Computed values

Ta3WO8 (space group C2/m) / LDA / density of states within about 0.4 eV of the Fermi energy: 0.406 states/eV per atom
TiSiC2 (space group P3m1), (11-20) surface, 4.9 Å film / GGA-PBEsol / surface energy γ: 2.2 J/m²
C54 TiSi2 (space group Fddd), (001) surface, 6.4 Å film / RPBE / vacuum work function: 3.7 eV [experiment: TiSi2 (Fddd): work function 3.95 eV]
HfTa2Nb2C5 (space group Imm2) / GGA-PBEsol / compression modulus: 315 GPa
Sc4Y3N7 (space group C2/m), neutral Y vacancy (site 2 of 2), 42 atoms per supercell, pure elements as reference / GGA-PBEsol / defect formation energy: 8.6 eV
Na3Cl2Br (space group C2/m) / LDA / volume per atom: 22 Å³/atom
Nb2As3P (space group Cm) / r²SCAN / E_f: -0.6 eV per atom
marcasite FeTe2, (010) slab, slab thickness = 9.2 Å / PET-OMat-S (machine-learned potential) / surface energy γ: 0.7 J/m²
InAl2P3 (space group I-4m2) / LDA / cell length a: 3.939 Å / unit cell dimension c: 16.70 Å
Rb2Al2As2O7 (space group Imm2), N substituting for O (3-fold site), 14.3% N / LDA (remark: doubtful: differences from other cells or methods may come from unequal k-meshes, smearings or other settings) / maximum local spin moment: 0.282 μ_B
NiRu3Al4 (space group Im-3m), Pd-for-Ni substitution, on 1 of 4 sublattice sites / LDA (remark: doubtful) / density of states within about 0.4 eV of the Fermi energy: 0.526 states/eV per atom
LaYGeO5 (space group Pc) / GGA-PBE / E_f: -2.9 eV per atom
PtNiAlAs (space group Pmn21), (100) surface, 7.4 Å film / GGA-PBE / vacuum work function: 4.7 eV
TaMo2ReS8 (space group Pmm2), neutral Ta-on-Mo antisite (site 2 of 2), 24-atom cell / r2SCAN+D3(BJ) / mean outward displacement of first-shell atoms from the defect site: 0.022 Å / maximum change in position of a host atom: 0.029 Å
KLaSiCO6 (space group Pmn21) / PBE+D3(BJ) / calculated E_gap: 3.9 eV
ordered Cd0.5Zn0.5O (space group P3m1), (11-20) slab, slab thickness = 3.4 Å / GGA-PBE / ionisation energy: 5.9 eV